Simulation summary

(101) face of alpha-cristobalite (SiO₂) bearing 4.9 fluorine atoms per square nanometer, surface O atom (bonded to 2 Si, and to Al of the adsorbate; 1.3 Å below the adsorbate-free surface's top heavy atom) beside intact adsorbed AlMe2(OiPr), areal coverage of 0.61 per square nanometer by r2SCAN ΔSCF on r2SCAN+rVV10 geometries (remark: its lab check passed, but had no case like this) → O 1s BE (vs. E_vac of the adsorbate-free surface, one-point calibration to experiment) 538.92 eV, ΔBE(O 1s) vs. the substrate peak -0.06 eV, initial-state contribution to the O 1s core-level shift relative to the substrate peak 0.13 eV, O 1s core-level shift from the substrate line (final-state part only) -0.19 eV
amorphous In-Ga-Zn-O (In:Ga:Zn = 3:2:1), H atom (neighbours In at 1.93 Å (which has 5 O), In at 2.22 Å (5 O), In at 2.23 Å (5 O); nearest O at 2.61 and 2.66 Å) at an O vacancy holding one H (charge +1; as H on metal; the missing O was bonded to 3 In and 1 Ga; nearest metals In at 2.1 Å, In at 2.3 Å, In at 2.3 Å, Ga at 2.4 Å and Ga at 3.7 Å) by LAK on r2SCAN geometries (remark: such values missed their lab check, which had only other elements; a learned potential made the glass) → ²H NMR quadrupolar coupling parameter C_Q 0.021 MHz, EFG asymmetry parameter η 0.51
β-Si₃N₄, (Ti_Si + Si_N) complex, charge 0, spin 1/2, on the N site with 3 Si at a mean 1.73 Å, about Cs symmetry, nucleus: N with 3 Si at 1.75 to 1.85 Å and 1 Ti at 2.35 Å, 2.35 Å from the atom with the most spin by r2SCAN on HSE06 geometries → e²Qq/h (¹⁴N) -1.15 MHz, spin density integrated over the atom's Voronoi cell 0.009 electrons
Al in place of N in the a-Ta₂O₅ stack between TiN(001) electrodes, with an added 5.2 O/nm², 1.5 Å off the electrode's outermost plane at interface 1, site: 5 Ti, 8.6×10¹³ per cm² by PBEsol (remark: one site in one model; the defect moves or rebonds away from this site; includes a wider rearrangement of the stack; only its sign was checked against measurements) → ΔΦ_e, positive for increasing effective work function -0.46 eV
m-HfO₂, (V_O + W_Hf) complex, O site type: 3 × Hf at mean 2.08 Å, spin polarization 2 μB at q = 0 and 3 μB at q = -1, metastable minimum used for q = 0 by HISS (remark: the host also self-traps holes; such values missed their lab check) → vertical optical emission energy, defect to valence band, charge -1 before capture 3.88 eV, vertical excitation energy from the VBM to the defect level, initial charge state 0 6.05 eV
GaP, Ir_Ga defect, lowest-energy structure taken separately for each charge by HSE06 (remark: the spin is unsure; not checked against measurements) → ΔE_f (q = -1, E_F = E_VBM) at a hydrostatic volume change ΔV/V_0 = -1.5% -26 meV, ΔE_f (q = -1, E_F = E_VBM) at a hydrostatic volume change ΔV/V_0 = +1.5% 25 meV, ΔE_f at -2% biaxial strain in the (001) plane, lowest-energy defect orientation, q = -1, E_F = E_VBM -127 meV, ΔE_f at +2% biaxial strain in the (001) plane, lowest-energy defect orientation, q = -1, E_F = E_VBM -103 meV, change in defect formation energy at -1% strain under uniaxial stress along [110] for charge state -1, most favorable orientation, Fermi level at the VBM -70 meV, change in defect formation energy at +1% strain under uniaxial stress along [110] for charge state -1, most favorable orientation, Fermi level at the VBM -25 meV
free-standing (011) slab of polar orthorhombic (Pca21) Hf₀.₅Zr₀.₅O₂ with 8 cation layers, unpassivated surfaces, -3% equibiaxial strain, polar direction c, Hf and Zr ordered in alternate layers by HSE06 on r2SCAN+rVV10 geometries (remark: not checked against measurements; it may have no barrier to the lower form; only metastable; the k-mesh can miss a band edge) → ionization energy (IE) of the surface toward which the polarization points 5.59 eV, ionization energy (IE) at the face with negative polarization charge 7.23 eV, electron affinity (positive polarization face) 2.83 eV, electron affinity (EA) on the face with negative polarisation charge 4.47 eV, calculated E_gap (counting any surface states) 2.76 eV
Mo in Im3̄m, decohesion at a (100) layer of arsenic atoms substituting for molybdenum, As coverage 2.52 atoms nm⁻² or 1 per 4 primitive 1×1 cells, no net cell charge, cleavage through a 1.58 Å interlayer gap by RPBE on rescaled r2SCAN geometries (remark: not checked against measurements; may be of another magnetic state) → ideal work of separation to form two relaxed surfaces 5.01 J/m2
amorphous In-Zn mixed oxide with a molar In-to-Zn ratio of 1:2, O atom (neighbours Zn at 1.94 Å (which has 4 O), In at 2.10 Å (5 O), Zn at 2.15 Å (4 O), Zn at 2.18 Å (5 O), Zn at 2.26 Å (5 O)), quenched structure 5, no defects, broadening of 1 eV, energy axis shifted so the ZnO peak matches experiment by LAK with a full core hole on r2SCAN geometries (remark: such values missed their lab check; a learned potential made the glass) → oxygen K-edge XAS onset (0.25 Mb cross-section threshold) 531.76 eV, centroid energy of the O K-edge absorption spectrum between 528 and 548 eV 538.55 eV, photon energy of the 1st of 3 absorption maxima at the oxygen K edge 534.4 eV, O K-edge photoabsorption peak location (no. 2 of 3) 537.7 eV, oxygen K-edge NEXAFS peak position (3rd peak out of 3) 541.2 eV
aqueous conversion of [Ti(SO4)2(H2O)4] (pentagonal bipyramidal, singlet, ligand bound by 3 sulfuryl O) to [Ti(HSO4)(SO4)(OH)(H2O)3] (octahedral, singlet, ligand bound by 2 sulfuryl O, protonated at sulfuryl O), balanced by liquid water; ligand, in any protonation state: sulfate by ωB97M-V/SMD//B3LYP-D4 with 12 explicit outer waters and a learned potential's vibrations (remark: not checked against measurements; unsure by about 10 kJ/mol) → Gibbs energy change under standard-state conditions at 25 °C 12.0 kJ/mol
Si(110) with adsorbed H covering the rest of the surface, band of the Ge-Si stretch of SiH3 bonded to Ge (one mode per cell) at the reacting site after the step SiH4(g) → SiH3* + H* (at two bonded surface atoms (bare Ge and bare Ge)), cell covering 1.3 square nanometres by rev-vdW-DF2 (remark: not checked against measurements; the product may have lower forms) → out-of-plane IR intensity per cell 0.0 km/mol
Al(N(CH3)2)Cp adsorbed on Al-terminated NiAl(100) by rev-vdW-DF2 (remark: an adsorbate's ring lies on the surface, and has nearly left its metal) → Al–C bond length in the adsorbate 1.98 Å
inward migration of B at the Si-terminated h-MoSi₂(101̄1) surface, θ_B = 1.4 atoms/nm², lowest surface minimum → lowest subsurface minimum ≤ 2.15 Å deep by r2SCAN+rVV10 on rescaled rev-vdW-DF2 geometries (remark: not checked against measurements) → overall barrier height excluding zero-point energy 1.31 eV
HMe-amd adsorbed on Al-terminated Ni2Al3(10-11), HMe-amd: N,N'-dimethylacetamidine by r2SCAN+rVV10//rev-vdW-DF2 (remark: the same calculation in rev-vdW-DF2 missed its lab check on binding energies) → Gibbs free energy change on adsorption (harmonic) at 200 °C and 10 Pa -1.20 eV, Gibbs free energy change on adsorption (harmonic) at 300 °C and 10 Pa -0.88 eV, Gibbs free energy change on adsorption (harmonic) at 400 °C and 10 Pa -0.56 eV
three-N-backbonded Ga dangling bond plus SH near the interface between SiO₂ and the polar faces of GaN, 0.7 Å from the SiO₂/Ga-face GaN(0001) interface (interface 1), on the GaN side by r2SCAN (remark: one site in one model; the site was built around H, so may be tight; a lower structure may be missing; the passivant also bonds to other atoms; its depth differs with its charge; not checked against measurements) → passivation reaction energy (negative if exothermic) exchanging atoms with orthorhombic S8 and H2 molecules (Fermi level at mid-gap of GaN) -0.58 eV, energy of passivation by H₂S with release of 1/2 H₂ (exothermic if negative), Fermi level at mid-gap of GaN -0.30 eV
Ga vacancy with added H near the interface of Si₃N₄ on the polar faces of Al₀.₂₅Ga₀.₇₅N, in the Al₀.₂₅Ga₀.₇₅N layer, 3.2 Å from its metal-polar (0001) boundary with Si₃N₄ (interface 1) by HSE06 (remark: one site in one model; the defect moves or rebonds away from this site; includes a wider rearrangement of the stack; a broken-symmetry spin state; this method missed its lab check) → thermodynamic charge transition level ε(+4/+1) referenced to the Al₀.₂₅Ga₀.₇₅N valence band maximum 0.68 eV
an O vacancy near the interface of Al2SiO5 on GaN(0001), 0.8 Å into the amorphous Al2SiO5 from interface 1, the Ga face, (0001), of GaN against Al2SiO5 by HISS (remark: one site in one model; the same calculation in HSE06 missed its lab check) → thermodynamic charge transition level ε(+1/0) referenced to the GaN valence band maximum 3.28 eV
GaN, (P_N + Mn_Ga) complex, charge +2, spin 1, about C3v symmetry, nucleus: Ga with 4 N at 1.94 to 1.98 Å, 4.82 Å from the atom with the most spin by r2SCAN on HSE06 geometries (remark: the isotropic part lacks core polarization; in a test radical the isotropic part was over 25% off the all-electron value) → Fermi contact term for ⁶⁹Ga 0.80 MHz, Ga-69 dipolar hyperfine constant A_dip (A∥ = A_iso + 2A_dip) 0.26 MHz
amorphous In-Ga mixed oxide with a molar In-to-Ga ratio of 1:5, O atom (bonded to 1 In and 2 Ga; 3.97 Å from the defect) at an O vacancy holding one H (charge -1; as H on metal; the missing O was bonded to 3 Ga; nearest metals Ga at 2.0 Å, Ga at 2.2 Å, Ga at 2.2 Å, Ga at 3.4 Å and In at 3.5 Å) by r2SCAN (remark: not checked against measurements; a learned potential made the glass; it may ionize in a larger cell; metals trap two of the electrons, and in HSE06 such forms are almost never as stable as charge +1; without the cell's charged background, about 0.2 eV higher per unit of positive charge; with the core hole its sign may differ) → O 1s BE shift (initial state only) vs. mean O BE of the defect-free film -0.28 eV, O 1s binding energy shift in the initial-state approximation, relative to the same atom without the defect -0.07 eV
BPSG with an atomic ratio B:P:Si = 3:2:14 (modeled as Si₂₈B₆P₄O₇₅), reaction P-O + HBr → P-Br + H-O of one molecule with one P-O bond, scissile bond 1.56 Å, one site picked for a low-lying TS, P reaction center bound to 4 O, departing O bound to 1 B and 1 P at 110° from the scissile bond by r2SCAN+rVV10 (remark: the glass is a bond-switching model; other bonds change too; includes a lasting rearrangement of the glass) → zero-point contribution to the energy of reaction (referenced to the isolated molecule and pristine glass) 0.15 eV
I atom transfer from adsorbed SiICH₃ to the Si-terminated Mo₅Si₃(110) surface, leaving SiCH₃* by RPBE//rev-vdW-DF2 (remark: not checked against measurements) → reaction energy for separately adsorbed reactants and products -0.58 eV
Co(CO)₄ adsorbate on the CoAl(110) slab with mixed Al–Co termination and a pre-existing adlayer of 2.2 CH₃CH(CH₂)CH₃ units per nm², 0.91 nm² of surface per periodic cell by rev-vdW-DF2 (remark: this method missed its lab check on clean surfaces; it may split as it lands) → chemisorption or physisorption energy (negative if bound) -4.17 eV
AlRu in Pm3̄m, interstitial C paired with Ti substituting for Al, CsCl structure type, 108 lattice sites, pair separation 1.98 Å, no common host nearest neighbours, C with 1 Al and 4 Ru nearest neighbours by r2SCAN (remark: not checked against measurements) → binding energy of the complex (positive if association is favoured) -0.033 eV
adsorbed CH₃OH splitting into adsorbed CH₃ and OH on Ru(101̄5) predosed with 1.8 (EtCp) per nm², 1.69 nm² of surface per periodic cell by harmonic transition-state theory on optB88-vdW//rev-vdW-DF2 (remark: the same calculation in rev-vdW-DF2 missed its lab check on clean surfaces' barriers; only an estimate, as no saddle converged) → log10 of the forward rate coefficient in s⁻¹ at 200 °C 9.0, log10 of the forward rate coefficient in s⁻¹ at 300 °C 9.6, log10 of the forward rate coefficient in s⁻¹ at 400 °C 10.1, log10 k_b (s⁻¹ per site, unit coverages) at 300 °C -2.9